Simulation summary

We ran HSE06 hybrid DFT on orthorhombic ReRh₂ [Cmcm, #63] and found that its mean atomic volume is 13.6 A^3/atom.
We ran DFT (PBEsol) on GaAl6P4As3 [R3m] (+1% biaxial strain in the (11-20) plane) and found that its mean atomic volume is 21.7 A^3/atom.
We ran DFT (PBEsol) on rhombohedral CaPdP₂O₆ [R3, #146] and found that its CBM effective mass is 0.66 m_e.
When tetragonal Al₃NAs₂ [I-4m2, #119] (under an applied pressure of 4 GPa) is calculated with PET-OMat-S+D3(BJ) (machine-learned potential), the direction-averaged lattice contribution to the thermal conductivity at 300 K is 22.09 W/m·K, the κph(300 K) perpendicular to the c axis is 26.12 W/m·K and the average κL at 300 K (isotopically pure) is 22.09 W/m·K.
When tetragonal TiNbO₄ [I-4m2, #119] (-1% [001] uniaxial strain) is calculated with DFT (PBEsol), the average Poisson strain is 0.254 %.
We ran GFN1-xTB (tight binding) on monoclinic Sn₆SiGe₅ [Cm, #8] and found that its bulk elastic modulus is 67 GPa.
We ran DFT (PBEsol) on tetragonal Ti₅W₃ [P4/mmm, #123] and found that its lowest optical phonon frequency at Γ (imaginary shown as negative) is 50.29 cm⁻¹.
We ran WC on orthorhombic MgZn₃STe₃ [Pmm2, #25] (remark: doubtful: it includes the strain energy of another functional's geometry) and found that its heat of formation is -0.54 eV/atom.